LDA run on CdZn₂Se₂S (space group Cc, monoclinic) (remark: doubtful: it includes the strain energy of another functional's geometry) finished: ΔE_f = -0.66 eV per atom
optB86b-vdW run on Ge₂As₂O (space group Cmc2₁, orthorhombic) finished: ΔE_f = -0.39 eV per atom
HSE06 run on Rh₈PdPt (space group P4/m, tetragonal) finished: ΔE_f = 0.03 eV per atom
LDA run on Ru₂O₃ (space group R3̄c, rhombohedral) finished: ΔE_f = -1.10 eV per atom
PBEsol run on Sc₃LiAl₂ (space group P4/mmm, tetragonal) finished: ΔE_f = -0.28 eV per atom
PBEsol+D3(BJ) run on In₄Al₃P₆Sb (space group Cm, monoclinic) (remark: doubtful: it includes the strain energy of another functional's geometry) finished: ΔE_f = -0.24 eV per atom
HSE06 run on Zr₃Ir₂NiZnAl₂ (space group Amm2, orthorhombic) finished: ΔE_f = -0.87 eV per atom
PET-MAD-S 1.6 (machine-learned potential) run on BaZnGeSi₂ (space group I4̄m2, tetragonal) finished: ΔE_f = -0.25 eV per atom
N12 run on In₇As₂P₅ (space group R3m, rhombohedral) (remark: doubtful: it includes the strain energy of another functional's geometry) finished: ΔE_f = -0.17 eV per atom
revTPSS run on Re₃Al₂Si₄ (space group C2, monoclinic) (remark: doubtful: it includes the strain energy of another functional's geometry) finished: ΔE_f = -0.43 eV per atom
r2SCAN run on InPS₂Se₂ (space group P1, triclinic) finished: ΔE_f = -0.44 eV per atom
MS0 run on HgGeS (space group P3m1, trigonal) finished: ΔE_f = -0.06 eV per atom